ordered Co2Ti0.5Zr0.5Si2 (space group C2/m, monoclinic) by GGA-PBEsol -> average of the 16 shortest interatomic distances from the Ti site 2.919 Å